Simulation summary

Pb2I3Cl (Pmn21) | rev-vdW-DF2 | theoretical band gap 2.37 eV
monoclinic ZrO₂, (110) slab | DFT-r2SCAN | surface energy per unit area 1.46 J/m^2 [measured: ZrO2 (monoclinic, P21/c): mean surface energy = 2.9 J/m² (surface enthalpy, hydrated surface, averaged over facets, calorimetry on nanoparticles)]
trigonal YTiRuO₆ (#149) | DFT-r2SCAN | mean atomic volume 12.2 Å^3/atom
tetragonal BiMgSiS₄ (#126) | DFT-r2SCAN | ρ_calc 3.57 g/cm^3 | E_compound − E_competing phases 70 meV/atom | crystal binding energy relative to isolated atoms 3.78 eV atom⁻¹